Computed values

| formula | case | method | remark | shortest bond length Ru-Ru [Å] | longest bond length Ru-Ru [Å] | shortest bond length Ru-C (to the adsorbate) [Å] | longest bond length Ru-C (to the adsorbate) [Å] |
|---|---|---|---|---|---|---|---|
| clean Ru(0001) surface | surface Ru atom (bonded to 9 Ru, and to 2 C of the adsorbate; level with the adsorbate-free surface's top heavy atom; one of 2 alike) beside the adsorbed product of the step Ru(EtCp)2 → C14H17Ru* + H* (Ru(EtCp)2 dissociates at a C-H bond of an ethyl's CH3), adsorption density 0.99 nm⁻² | r2SCAN+rVV10 | the product may have lower forms | 2.58 | 2.77 | 2.37 | 2.62 |